Simulation summary

## amorphous SiO2 with 4.1 OH/nm², gain peak (mostly the antisymmetric Si-O stretch of O bonded to two Si) in the infrared difference spectrum (after less before, reacting groups only, field normal to the surface, 20 cm-1 line width) of the step O-H* + SiMe3(NEt2) → O-SiMe2(NEt2)* + CH4, 1.5 nm² per periodic cell
r2SCAN+rVV10 results
remark: not checked against measurements; one small patch, and a learned potential made the glass; the product may have lower forms
IR intensity gained per cell (single-line equivalent at equal height): 290 km/mol

## bare Mo(110), gain peak (mostly the antisymmetric deformation of CH3 bonded to three Mo) in the infrared difference spectrum (after less before, reacting groups only, field normal to the surface, 20 cm-1 line width) of the step InMe3 → InMe2* + Me*, 1.1 nm² cell
r2SCAN+rVV10 results
remark: not checked against measurements; the product may have lower forms
IR intensity gained per cell (single-line equivalent at equal height): 2.0 km/mol

## (2×1)-reconstructed Si(100) surface with each dimer atom capped by a single H, gain peak (mostly the C-H stretch of CH bonded to two C) in the infrared difference spectrum (after less before, reacting groups only, field normal to the surface, 20 cm-1 line width) of the step Si-H* + Ir(acac)3 → Si-Ir(acac)2* + Hacac, 1.2 nm² per periodic cell
r2SCAN+rVV10 results
remark: not checked against measurements; the product may have lower forms
IR intensity gained per cell (single-line equivalent at equal height): 3.2 km/mol

## (2×1)-reconstructed Ge(100) surface with each dimer atom capped by a single H, gain peak (mostly the antisymmetric C-H stretch of CH3 bonded to C) in the infrared difference spectrum (after less before, reacting groups only, field normal to the surface, 20 cm-1 line width) of the step Ge-H* + Hf(NEtMe)4 → Ge-NEtMe* + HfH(NEtMe)3, 1.3 nm² per periodic cell
r2SCAN+rVV10 results
remark: not checked against measurements; the product may have lower forms
IR intensity gained per cell (single-line equivalent at equal height): 8.2 km/mol

## Ru(0001), with a quarter layer of O in hcp hollows (2×2), gain peak (mostly the umbrella of CH3 bonded to Si) in the infrared difference spectrum (after less before, reacting groups only, field normal to the surface, 20 cm-1 line width) of the step SiMe3(NMe2) → SiMe3* + NMe2*, 1.0 nm² cell
r2SCAN+rVV10 results
remark: not checked against measurements; the product may have lower forms
IR intensity gained per cell (single-line equivalent at equal height): 4.6 km/mol